Computed values

* B₂CTe (P3m1): DFT (LDA) density of states within about 0.2 eV of the Fermi level 0.168 states/eV per atom, mean Fermi velocity 5.709 10⁵ m/s, shear modulus (Hill average) 46.65 GPa, Young's modulus (Hill average) 117.5 GPa, elastic constant C11 308.8 GPa, elastic constant C12 33.90 GPa
* rock-salt LaSe (Fm3̄m): DFT (LDA) density of states within about 0.2 eV of the Fermi level 0.647 states/eV per atom, mean Fermi velocity 6.372 10⁵ m/s
* Cu-In compound CuIn (R3̄m), keeping the AuIn lattice: DFT-PBE (remark: doubtful: it relaxed to a cell whose proportions differ from the given one's by over 8%) density of states within about 0.2 eV of the Fermi level 0.418 states/eV per atom
* titanium vanadium oxide TiVO₄ (I4̄m2), initial symmetry I4̄m2: DFT-PBE density of states within about 0.2 eV of the Fermi level 0.547 states/eV per atom, spin polarisation near the Fermi level 95.22 %, largest spin moment on one atom 0.786 μB
* LaRu3Si2 (P6/mmm), -0.8% biaxial strain in the (0001) plane: DFT-PBE density of states within about 0.2 eV of the Fermi level 1.021 states/eV per atom, energy relative to the unstrained cell 1.579 meV/atom, mean in-plane stress, positive in tension -1.753 GPa
* Ge₅Si₃C₂ (R3m), ε_biax = -3% in the (0001) plane: DFT-PBE density of states within about 0.2 eV of the Fermi level 0.167 states/eV per atom
* hafnium silicide HfSi₂ (P6/mmm): WC density of states within about 0.2 eV of the Fermi level 0.539 states/eV per atom, mean Fermi velocity 7.180 10⁵ m/s
* Pt-Pb compound PtPb₄ (P4/nbm), ε_biax = -2.25% in the (100) plane: DFT-PBE density of states within about 0.2 eV of the Fermi level 0.500 states/eV per atom, energy relative to the unstrained cell 5.900 meV/atom, mean in-plane stress, positive in tension -1.505 GPa
* Cu-Ni-Sn compound Cu₅NiSn₂ (Pmm2), [010] axis strained uniaxially by -1.6%: DFT-r2SCAN density of states within about 0.2 eV of the Fermi level 0.330 states/eV per atom
* Mn-Co-Pt-Ni compound MnCoPtNi₅ (Pmmm), ε_biax = -1.5% in the (001) plane: DFT-PBE density of states within about 0.2 eV of the Fermi level 1.260 states/eV per atom, spin polarisation near the Fermi level -43.69 %, largest spin moment on one atom 3.269 μB, energy relative to the unstrained cell 5.932 meV/atom, mean in-plane stress, positive in tension -5.420 GPa
* ZrPdSi2 (Pmn21), +2% uniaxial strain along [001]: DFT-PBE density of states within about 0.2 eV of the Fermi level 0.286 states/eV per atom
* LaMnRuSi2 (I-4m2), +1.5% uniaxial strain along [100]: DFT-PBEsol density of states within about 0.2 eV of the Fermi level 0.518 states/eV per atom, spin polarisation near the Fermi level -9.75 %, largest spin moment on one atom 2.445 μB, energy relative to the unstrained cell 1.914 meV/atom, uniaxial stress, positive in tension 2.358 GPa
* sodium niobium fluoride NaNbF₃ (Pm3̄m), P = 12 GPa: DFT-PBE density of states within about 0.2 eV of the Fermi level 0.981 states/eV per atom
* Ac2ZnSn (Fm-3m), +0.5% biaxial strain in the (001) plane: DFT (LDA) density of states within about 0.2 eV of the Fermi level 0.864 states/eV per atom, mean Fermi velocity 3.692 10⁵ m/s, energy relative to the unstrained cell 0.213 meV/atom, mean in-plane stress, positive in tension 0.247 GPa
* Co-Pd-Ni compound CoPd₃Ni₂ (Amm2): TPSS density of states within about 0.2 eV of the Fermi level 1.354 states/eV per atom, spin polarisation near the Fermi level -78.01 %, largest spin moment on one atom 2.021 μB
* InGa₂SbAs₂ (P3m1): DFT (LDA) (remark: doubtful) density of states within about 0.2 eV of the Fermi level 0.030 states/eV per atom